Calculated properties

(111) surface of aluminum, initially bare, with 10.9 fluorine atoms added per square nanometer, recoil ejection of AlF from the surface, kick along the outward normal to the group AlF as a whole with ligands that it shared with its neighbours, which has 6 Al-Al and 1 F-Al bonds to the surface and whose Al lies 4.28 Å below the highest atom, 0.83 nm² cell at 0 K, one trajectory after a recoil of 4.375 eV by r²SCAN molecular dynamics => force pulling the AlF fragment back toward the surface at 13.76 fs 2.35 eV/Å, force pulling the AlF fragment back toward the surface at 28.19 fs 2.15 eV/Å, force pulling the AlF fragment back toward the surface at 44.61 fs 2.02 eV/Å, force pulling the AlF fragment back toward the surface at 70.34 fs 1.53 eV/Å, force pulling the AlF fragment back toward the surface at 119.37 fs -0.32 eV/Å, force pulling the AlF fragment back toward the surface at 168.41 fs 0.16 eV/Å